DFT results

1. MgPbSSe in R3m, Cl substituting for Se, 25% Cl: PW91 (remark: doubtful) total magnetization of the cell 0.234 μB, highest spin moment of any atom 0.020 μB
2. AlB3P2As2 in R3m, (11-20) surface, 5.1 Å film: DFT-LDA surface energy 1.4 J m-2
3. 3R-MoSSe in R3m, No. 160: r2SCAN+rVV10 calculated minimum direct band gap 1.778 eV
4. VSe2, sheet, under +1.6% of biaxial strain in its plane: DFT (PBEsol) density of states N(E) averaged over approximately EF ± 0.4 eV 0.605 states/eV per atom, electron spin polarization in an energy window around EF -0.82 %, highest spin moment of any atom 0.445 μB
5. Na4SeS in P4/mmm: DFT (PBE) (remark: doubtful: the cell isn't fully relaxed) calculated band gap Eg 2.1 eV
6. NaMgF3 in Pnma, (001) surface, 8.0 Å film: r2SCAN meta-GGA E_vac − E_CBM 1.7 eV
7. TiVO₄ in Cm, No. 8: PW91 (remark: doubtful: it includes the strain energy of another functional's geometry) ΔH_mix relative to VO₂ (C2/m) and TiO₂ (C2/m) 20.38 meV atom⁻¹
8. Mg4SeTe3 in Cm, (010) surface, 4.5 Å film: PET-OMat-S (machine-learned potential) surface energy 0.3 J m-2
9. thallium arsenic selenide (Tl₃AsSe₃) in R3m, No. 160, Tl-site Ti, substituted fraction x = 1/12: r2SCAN meta-GGA average nearest-neighbor distance at the 3-coordinate dopant site 2.502 Å, change in average atomic volume -2.231 %
10. VSnSeS3, sheet: DFT (PBE) total magnetic moment per atom 0.1 μB per atom
11. CdHg₂Se₃ in P3m1, No. 156, neutral Hg-on-Se antisite defect (next to 4 Hg), 24 atoms per supercell: r2SCAN meta-GGA average outward displacement of the defect's nearest neighbors 0.149 Å, largest host-atom relaxation distance 0.586 Å
12. PtPdSe2S2 in P21/c: DFT (PBEsol) lowest optical-branch frequency at the BZ center (negative for an imaginary mode) 10.56 1/cm
13. rutile ZnF2 in P42/mnm, neutral O interstitial, 24-atom cell, Zn-rich: DFT-LDA (remark: doubtful: it includes the strain energy of another functional's geometry) formation energy E_f 2.4 eV
14. α-cristobalite GeO2 in P41212, (001) surface, 7.2 Å film: PBE+D3(BJ) E_vac − E_CBM 5.6 eV
15. Li₆SbAs in R3̄m, No. 166, neutral Li vacancy defect (next to 1 As, 4 Li and 3 Sb), 32 atoms per supercell: DFT-LDA (remark: doubtful) total magnetization of the cell 0.003 μB, highest spin moment of any atom 0.000 μB
16. WHfS₂Te₂ in P6̄m2, No. 187: PBE+D3(BJ) unit-cell edge length a 3.265 Å, c-axis length 13.83 Å